Calculated properties

At the DFT-r2SCAN level, Li2NdPmSe4 [No. 10] shows a mean electron mass of 0.46 electron masses.